First-principles data

According to transition-state theory on HSE06//r2SCAN+rVV10 with r2SCAN+rVV10's prefactor, Ni on 1L 1T-PtS2 (one adsorbed atom) (remark: the same calculation in r2SCAN+rVV10 missed its lab check on barriers) has a rate per path of hopping in the easiest direction (25 °C) of 2.7e+09 s⁻¹, a rate per path of hopping in the easiest direction (100 °C) of 1.1e+10 s⁻¹, a rate per path of hopping in the easiest direction (250 °C) of 5.7e+10 s⁻¹ and a rate per path of hopping in the easiest direction (400 °C) of 1.4e+11 s⁻¹. According to transition-state theory on r2SCAN+rVV10, one Mn atom adsorbed on the Au(111) slab with an applied equibiaxial tensile strain of 3% (remark: not checked against measurements; only a scale, as the barrier is under 3 kT) has a rate per path of hopping in the easiest direction (100 °C) of 2.4e+11 s⁻¹, a rate per path of hopping in the easiest direction (250 °C) of 5e+11 s⁻¹ and a rate per path of hopping in the easiest direction (400 °C) of 7.5e+11 s⁻¹. According to transition-state theory on rev-vdW-DF2, an isolated N adatom on clean Ta-terminated θ-TaN(0001) (remark: the same calculation in r2SCAN+rVV10 missed its lab check on barriers; the prefactor is assumed, and may be tenfold off) has a rate per path of hopping in the easiest direction (25 °C) of 210 s⁻¹, a rate per path of hopping in the easiest direction (100 °C) of 33000 s⁻¹ and a rate per path of hopping in the easiest direction (250 °C) of 1.2e+07 s⁻¹. At the transition-state theory on PBEsol with r2SCAN+rVV10's prefactor level, a V monomer on Cu(110) (remark: the same calculation in r2SCAN+rVV10 missed its lab check on barriers; the adatom is metastable, as it's lower once it enters or rearranges the surface) shows a rate per path of hopping in the easiest direction (25 °C) of 2.2e+09 s⁻¹, a rate per path of hopping in the easiest direction (100 °C) of 8.8e+09 s⁻¹, a rate per path of hopping in the easiest direction (250 °C) of 4.3e+10 s⁻¹ and a rate per path of hopping in the easiest direction (400 °C) of 1.1e+11 s⁻¹. According to transition-state theory on RPBE with r2SCAN+rVV10's prefactor, an isolated Al adatom on Ru(0001) under 3% biaxial compressive strain (remark: not checked against measurements) has a rate per path of hopping in the easiest direction (25 °C) of 3.2e+10 s⁻¹ and a rate per path of hopping in the easiest direction (100 °C) of 8.1e+10 s⁻¹. At the transition-state theory on PBEsol with r2SCAN+rVV10's prefactor level, a single W adatom on the Mo(110) surface alloy with 25 at.% Ga in the outermost layer (remark: not checked against measurements; the added element's arrangement is assumed) shows a rate per path of hopping in the easiest direction (25 °C) of 8.8e-15 s⁻¹, a rate per path of hopping in the easiest direction (100 °C) of 1.7e-09 s⁻¹, a rate per path of hopping in the easiest direction (250 °C) of 0.0017 s⁻¹ and a rate per path of hopping in the easiest direction (400 °C) of 3.6 s⁻¹. According to transition-state theory on PBEsol with r2SCAN+rVV10's prefactor, an isolated Ta adatom on Ir(111) under 3% biaxial compressive strain (remark: not checked against measurements) has a rate per path of hopping in the easiest direction (25 °C) of 12000 s⁻¹, a rate per path of hopping in the easiest direction (100 °C) of 580000 s⁻¹, a rate per path of hopping in the easiest direction (250 °C) of 4.7e+07 s⁻¹ and a rate per path of hopping in the easiest direction (400 °C) of 5.3e+08 s⁻¹. At the transition-state theory on r2SCAN+rVV10 with PBEsol's prefactor level, Zr_1 on W(211) (remark: this method missed its lab check on barriers; the program warned about an electronic state; the slab's magnetism may be an artefact) shows a rate per path of hopping in the easiest direction (25 °C) of 780 s⁻¹, a rate per path of hopping in the easiest direction (100 °C) of 64000 s⁻¹, a rate per path of hopping in the easiest direction (250 °C) of 9.8e+06 s⁻¹ and a rate per path of hopping in the easiest direction (400 °C) of 1.6e+08 s⁻¹. At the transition-state theory on PBEsol level, Ge_1 on Rh(110) (remark: the same calculation in r2SCAN+rVV10 missed its lab check on barriers) shows a rate per path of hopping in the easiest direction (25 °C) of 1.4e+06 s⁻¹, a rate per path of hopping in the easiest direction (100 °C) of 2.4e+07 s⁻¹, a rate per path of hopping in the easiest direction (250 °C) of 6e+08 s⁻¹ and a rate per path of hopping in the easiest direction (400 °C) of 3.6e+09 s⁻¹. According to transition-state theory on RPBE, a single Mo adatom on the Al(111) surface alloy with 25 at.% Sn in the outermost layer (remark: not checked against measurements; the adatom is metastable, as it's lower once it enters or rearranges the surface; the adatom is partly embedded, or the surface buckles under it; the added element's arrangement is assumed; the prefactor is assumed, and may be tenfold off) has a rate per path of hopping in the easiest direction (25 °C) of 1.7e-08 s⁻¹, a rate per path of hopping in the easiest direction (100 °C) of 0.00028 s⁻¹, a rate per path of hopping in the easiest direction (250 °C) of 21 s⁻¹ and a rate per path of hopping in the easiest direction (400 °C) of 11000 s⁻¹. At the transition-state theory on r2SCAN+rVV10 level, In_1 on Ag(111) (remark: this method missed its lab check on barriers; only a scale, as the barrier is under 3 kT) shows a rate per path of hopping in the easiest direction (25 °C) of 2.1e+11 s⁻¹, a rate per path of hopping in the easiest direction (100 °C) of 2.7e+11 s⁻¹, a rate per path of hopping in the easiest direction (250 °C) of 3.7e+11 s⁻¹ and a rate per path of hopping in the easiest direction (400 °C) of 4.4e+11 s⁻¹. At the transition-state theory on PBEsol with r2SCAN+rVV10's prefactor level, isolated Al adatom on an h-BN monolayer (remark: the same calculation in r2SCAN+rVV10 missed its lab check on barriers; only a scale, as the barrier is under 3 kT) shows a rate per path of hopping in the easiest direction (25 °C) of 1.6e+11 s⁻¹, a rate per path of hopping in the easiest direction (100 °C) of 2.4e+11 s⁻¹, a rate per path of hopping in the easiest direction (250 °C) of 3.9e+11 s⁻¹ and a rate per path of hopping in the easiest direction (400 °C) of 5e+11 s⁻¹. At the transition-state theory on PBEsol with r2SCAN+rVV10's prefactor level, O_1 on Zn(0001) (remark: the same calculation in r2SCAN+rVV10 missed its lab check on barriers) shows a rate per path of hopping in the easiest direction (25 °C) of 160 s⁻¹, a rate per path of hopping in the easiest direction (100 °C) of 24000 s⁻¹, a rate per path of hopping in the easiest direction (250 °C) of 7.3e+06 s⁻¹ and a rate per path of hopping in the easiest direction (400 °C) of 1.7e+08 s⁻¹. At the transition-state theory on RPBE with PBEsol's prefactor level, one Cu atom adsorbed on the Pt(111) slab with an applied equibiaxial tensile strain of 1.5% (remark: not checked against measurements; only a scale, as the barrier is under 3 kT) shows a rate per path of hopping in the easiest direction (400 °C) of 1.3e+11 s⁻¹. According to transition-state theory on rev-vdW-DF2 with r2SCAN+rVV10's prefactor, a single In adatom on monolayer WSe2 (remark: the same calculation in r2SCAN+rVV10 missed its lab check on barriers; only a scale, as the barrier is under 3 kT) has a rate per path of hopping in the easiest direction (100 °C) of 7.1e+10 s⁻¹, a rate per path of hopping in the easiest direction (250 °C) of 1.5e+11 s⁻¹ and a rate per path of hopping in the easiest direction (400 °C) of 2.3e+11 s⁻¹. According to transition-state theory on PBEsol with r2SCAN+rVV10's prefactor, Cu on 1L 1T-HfSe2 (one adsorbed atom) (remark: the same calculation in r2SCAN+rVV10 missed its lab check on barriers) has a rate per path of hopping in the easiest direction (25 °C) of 7.6 s⁻¹, a rate per path of hopping in the easiest direction (100 °C) of 1700 s⁻¹, a rate per path of hopping in the easiest direction (250 °C) of 760000 s⁻¹ and a rate per path of hopping in the easiest direction (400 °C) of 2.3e+07 s⁻¹. At the transition-state theory on PBEsol with r2SCAN+rVV10's prefactor level, an adsorbed Sn monomer on fully Cl-capped Si(111) (one Cl per topmost Si) (remark: the same calculation in r2SCAN+rVV10 missed its lab check on barriers; the adatom is metastable, as it's lower once it enters or rearranges the surface) shows a rate per path of hopping in the easiest direction (25 °C) of 1200 s⁻¹, a rate per path of hopping in the easiest direction (100 °C) of 93000 s⁻¹, a rate per path of hopping in the easiest direction (250 °C) of 1.3e+07 s⁻¹ and a rate per path of hopping in the easiest direction (400 °C) of 2.1e+08 s⁻¹. According to transition-state theory on HSE06//r2SCAN+rVV10 with r2SCAN+rVV10's prefactor, Rh on 1L 1T-HfS2 (one adsorbed atom) (remark: the same calculation in r2SCAN+rVV10 missed its lab check on barriers) has a rate per path of hopping in the easiest direction (25 °C) of 0.0093 s⁻¹, a rate per path of hopping in the easiest direction (100 °C) of 7.9 s⁻¹, a rate per path of hopping in the easiest direction (250 °C) of 17000 s⁻¹ and a rate per path of hopping in the easiest direction (400 °C) of 1.2e+06 s⁻¹. At the transition-state theory on r2SCAN+rVV10 with RPBE's prefactor level, a single Re adatom on Co(0001) (remark: this method missed its lab check on barriers; only a scale, as the barrier is under 3 kT) shows a rate per path of hopping in the easiest direction (400 °C) of 2.4e+11 s⁻¹. According to transition-state theory on r2SCAN+rVV10 with RPBE's prefactor, Nb_1 on Fe(100) (remark: this method missed its lab check on barriers; functionals disagree on its spin) has a rate per path of hopping in the easiest direction (25 °C) of 2500 s⁻¹, a rate per path of hopping in the easiest direction (100 °C) of 150000 s⁻¹, a rate per path of hopping in the easiest direction (250 °C) of 1.5e+07 s⁻¹ and a rate per path of hopping in the easiest direction (400 °C) of 2e+08 s⁻¹. At the transition-state theory on PBEsol with r2SCAN+rVV10's prefactor level, an isolated Al adatom on monolayer WS2 under 1.5% biaxial tensile strain (remark: the same calculation in r2SCAN+rVV10 missed its lab check on barriers) shows a rate per path of hopping in the easiest direction (25 °C) of 2.7e+09 s⁻¹, a rate per path of hopping in the easiest direction (100 °C) of 1.3e+10 s⁻¹, a rate per path of hopping in the easiest direction (250 °C) of 7.8e+10 s⁻¹ and a rate per path of hopping in the easiest direction (400 °C) of 2.1e+11 s⁻¹.